Calculated properties

| Formula | Space group | System | Theory | Lattice constant a [Å] | Lattice constant b [Å] | Lattice constant c [Å] | Mean distance from the doped site to its 3 nearest neighbours [Å] | Change in volume per atom [%] |
|---|---|---|---|---|---|---|---|---|
| SnGe$_{2}$SiO$_{8}$ | C2/m | Cl-on-O substitution (next to 2 Ge and 1 Si), 4.17% Cl doping | r²SCAN | 9.098 | 5.904 | 4.558 | 2.312 | 6.366 |